Simulation summary

compound  case  theory  remark  point-defect segregation energy from bulk Al<sub>3</sub>Sc (negative if exothermic) [eV]
diffusion of the pair of substitutional Ge and a vacancy on Al sites along the Σ5 (310)[001] symmetric tilt grain boundary in L12 Al3Sc  -  RPBE  not checked against measurements  -1.40
diffusion of the pair of substitutional Mo and a vacancy on Al sites along the coincidence interface of Al3Sc(111) with O-terminated α-quartz SiO2(0001)  lattices matched 3:4 by surface cells, in-plane rotation 30°, SiO<sub>2</sub> lattice strained to fit by 1.7% and 1.7%  r²SCAN  this method missed its lab check; an idealized interface; a lower structure may exist  -2.13
diffusion of the pair of substitutional S and a vacancy on Al sites along the coincidence interface of Al3Sc(111) with Ti(0001)  1:4 lattice match, 0° rotation, strains of -1.6% and -1.6% in Ti  RPBE  the same calculation in r2SCAN missed its lab check; an idealized interface  -0.75